Computed values

| crystal | space group | case | functional | remark | result |
|---|---|---|---|---|---|
| tetragonal MgLaRhGe₂ | #119 | - | DFT-LDA | - | volume per atom 18.8 A^3/atom |
| monoclinic Sn₅C₃Si₂ | #8 | - | r2SCAN+SOC | - | density of electronic states g(E) within roughly 0.2 eV on either side of the Fermi level 0.103 states/eV per atom |
| hexagonal BaSb | #187 | - | B3LYP | - | theoretical Eg (direct) 1.978 eV |
| rhombohedral ordered IrPTe₀.₇₅S₀.₂₅ | #146 | (0001) biaxial strain, ε = +3% | HSE06 hybrid DFT | - | theoretical VBM–CBM gap 1.49 eV |
| tetragonal LaZnAl₂Si | #107 | - | HSE06 hybrid DFT | - | theoretical VBM–CBM gap 0.00 eV |
| orthorhombic La₂Pt₂O₃N | #69 | - | MACE-MPA-0 (machine-learned potential) | doubtful: it relaxed to a cell whose proportions differ from the given one's by over 8% | volume per atom 14.7 A^3/atom |
| tetragonal ordered NaLiS₀.₅Se₀.₅ | #99 | - | DFT (PBEsol) | - | E_form -1.20 eV/atom |
| trigonal RbLiTeCl₆ | #149 | - | HISS | - | elastic tensor component C33 15.95 GPa; elastic tensor component C44 6.07 GPa; ν (Hill average) 0.305; polycrystalline longitudinal sound velocity 2.854 km s⁻¹; polycrystalline transverse sound velocity 1.511 km s⁻¹; θD^el 159.7 K |